1. CoSi₂ (cobalt disilicide) (space group #225), freestanding 0.82-nm-thick (111)-oriented thin film, 8 atomic layers, symmetric Si termination, as-cut d12 = 1.53 Å to the subsurface Si layer: DFT (r2SCAN) geometry-optimised interlayer separation (layers 1 and 2 from the top) 1.447 Å, geometry-optimised interlayer separation (layers 2 and 3 from the top) 0.834 Å, geometry-optimised interlayer separation (layers 3 and 4 from the top) 0.890 Å
2. reaction AsO₂I⁺(g) → AsOI(g) + O⁺(g): ωB97M-V//ωB97X-D3(BJ) (remark: not checked against measurements) energy of dissociation at 0 K 5.82 eV